At the r²SCAN level, V_O with 2 added H near the a-Al<sub>2</sub>O<sub>3</sub>/a-InGa<sub>3</sub>Zn<sub>2</sub>O<sub>8</sub> interface (within non-crystalline InGa<sub>3</sub>Zn<sub>2</sub>O<sub>8</sub>, 0.8 Å from interface no. 2) (remark: one site in one model; shallow levels aren't counted; the passivant doesn't stay bonded at the defect) shows a charge state stable throughout the band gap of amorphous InGa<sub>3</sub>Zn<sub>2</sub>O<sub>8</sub> of 4 e.

At the HISS level, an O vacancy near the interface of amorphous HfO2 on amorphous InGa3Zn2O8 (0.7 Å into the amorphous InGa3Zn2O8 from interface 2) (remark: one site in one model; shallow levels aren't counted; a lower structure may be missing) shows a charge state stable throughout the band gap of amorphous InGa<sub>3</sub>Zn<sub>2</sub>O<sub>8</sub> of 2 e.